low-density amorphous InGaZnO<sub>4</sub> (5.24 g/cm³), Ga atom (bonded to 4 O; 2.99 Å from the defect) at interstitial H (charge -1; as a hydroxyl; nearest metals Ga at 2.3 Å, Zn at 2.6 Å, Ga at 2.7 Å, Ga at 3.0 Å and In at 3.6 Å)
functional: DFT-r2SCAN
remark: not checked against measurements; a learned potential made the glass; metals trap two of the electrons, and in HSE06 such forms are almost never as stable as charge +1; without the cell's charged background, about 0.2 eV higher per unit of positive charge; with the core hole its sign may differ
ΔE<sub>B</sub>(Ga 1s, initial state) with respect to the pristine-film Ga average: 0.06 eV
initial-state Ga 1s core-level shift (CLS) from the same atom's binding energy in the pristine structure: 0.23 eV

amorphous indium gallium zinc oxide with an atomic ratio of In:Ga:Zn = 1:3:2, Ga atom (bonded to 4 O; 2.69 Å from the defect) at interstitial H (charge -1; as H on metal; nearest metals Zn at 1.8 Å, In at 1.9 Å, Ga at 2.7 Å, In at 3.2 Å and Ga at 3.2 Å)
functional: DFT-r2SCAN
remark: not checked against measurements; a learned potential made the glass; usually not the lowest form at this charge; without the cell's charged background, about 0.2 eV higher per unit of positive charge; with the core hole its sign may differ
ΔE<sub>B</sub>(Ga 1s, initial state) with respect to the pristine-film Ga average: 0.17 eV
initial-state Ga 1s core-level shift (CLS) from the same atom's binding energy in the pristine structure: 0.09 eV